{"compound": "ZnAl₂SnO₆", "space_group": "R3, no. 146", "system": "R3 ordering, 23% unlike pairs", "method": "DFT-HSE06", "volume [Å³/atom]": 9.9}
{"compound": "ordered In₀.₅Al₀.₅Sb₀.₅As₀.₅", "space_group": "R3m, no. 160", "method": "rSCAN", "remark": "doubtful: the gap is so narrow that the bands may be crossed or inverted", "calculated band gap [eV]": 0.06}
{"compound": "Li₄IrO₄", "space_group": "I4/m, no. 87", "method": "DFT-HSE06", "remark": "not the ground state", "calculated band gap [eV]": 2.04}
{"compound": "ZrMo₂Se₈", "space_group": "P3̄m1, no. 164", "method": "r²SCAN+D3(BJ)", "calculated smallest direct gap [eV]": 0.496}
{"compound": "NbRhCo₄", "space_group": "F4̄3m, no. 216", "system": "moments at tetrahedral angles", "method": "DFT (LDA)", "net moment [μB/atom]": 0.00}
{"compound": "V₃CoN₂", "space_group": "P6₃/mmc, no. 194", "method": "DFT-r2SCAN", "remark": "doubtful", "density of states within about 0.4 eV of the Fermi level [states/eV per atom]": 0.759, "spin polarisation near the Fermi level [%]": -1.35, "largest spin moment on one atom [μB]": 1.763}
{"compound": "LaAu5", "space_group": "P6/mmm", "system": "on the lattice of PuAu5", "method": "DFT-r2SCAN", "density of states within about 0.2 eV of the Fermi level [states/eV per atom]": 0.485, "shear modulus (Hill average) [GPa]": 29.78, "Young's modulus (Hill average) [GPa]": 82.99, "elastic constant C11 [GPa]": 173.4, "elastic constant C12 [GPa]": 107.5, "elastic constant C13 [GPa]": 103.9}
{"compound": "Ta₄Co₇Ag", "space_group": "R3̄m, no. 166", "system": "-1% uniaxial strain parallel to [11̄00]", "method": "DFT-HSE06", "density of states within about 0.4 eV of the Fermi level [states/eV per atom]": 0.525, "spin polarisation near the Fermi level [%]": 12.25, "largest spin moment on one atom [μB]": 2.102}
{"compound": "LaSbS", "space_group": "Pmmn, no. 59", "system": "lattice fixed to that of LaAsS", "method": "DFT-HSE06", "calculated band gap [eV]": 0.00}
{"compound": "WFe₂Ni₅", "space_group": "I4/mmm, no. 139", "method": "DFT-r2SCAN", "volume [Å³/atom]": 11.4}
{"compound": "La₃B₂C₂O₂", "space_group": "C2/m, no. 12", "method": "DFT-r2SCAN", "volume [Å³/atom]": 14.9}
{"compound": "WHf₂SSe₅", "space_group": "Cm, no. 8", "system": "lattice fixed to that of VHf₂SSe₅", "method": "HSE06+D3(BJ)", "calculated band gap [eV]": 0.00}
{"compound": "ordered TiSi₀.₅Ge₀.₅", "space_group": "Pmmm, no. 47", "method": "DFT-r2SCAN", "energy of formation [eV/atom]": -0.49}
{"compound": "LaRhH₆", "space_group": "R3̄m, no. 166", "method": "DD-r²SCANH", "calculated smallest direct gap [eV]": 3.455}
{"compound": "CuCd₂GaTe₄", "space_group": "I4̄2m, no. 121", "method": "PET-MAD-S 1.6 (machine-learned potential)", "elastic constant C44 [GPa]": 24.29, "Poisson's ratio (Hill average)": 0.322, "longitudinal speed of sound in a polycrystal [km/s]": 3.418, "transverse speed of sound in a polycrystal [km/s]": 1.752, "elastic Debye temperature [K]": 185.8}
{"compound": "CeNF", "space_group": "R3̄m, no. 166", "method": "SevenNet-0 (machine-learned potential)", "elastic constant C44 [GPa]": 50.30, "Poisson's ratio (Hill average)": 0.315, "longitudinal speed of sound in a polycrystal [km/s]": 5.388, "transverse speed of sound in a polycrystal [km/s]": 2.801, "elastic Debye temperature [K]": 381.1}